{"formula": "W₃Ni₂Al₄", "sg": "C222", "case": "at 5 GPa", "xc": "DFT (PBEsol)", "maximum distance from W to its first-shell neighbors [Å]": 3.091, "(V − V0)/V0 [%]": -2.461}